First-principles data

HSE06 run on Al5GaAs3Sb3 (P3m1), Se atom occupying an As lattice site (Se_As) (next to 3 Al and 1 Ga), 1 of 12 replaced (remark: doubtful) finished: substitution energy = 0.59 eV
v2-sregTM run on ReOF2 (C2/m), 2D sheet, 2 monolayers (remark: doubtful) finished: WF = 7.10 eV
r2SCAN run on Ba3CaF8 (I4/mmm), neutral F vacancy, 24-atom cell finished: average outward movement of the atoms coordinating the defect site = -0.009 Å, largest displacement magnitude among host-lattice atoms = 0.110 Å
HSE06 run on Ga3CuIr4 (I4/mmm), neutral missing Cu atom (v_Cu), 32-atom supercell, elemental reference states (remark: doubtful: it includes the strain energy of another functional's geometry) finished: E_form = 1.10 eV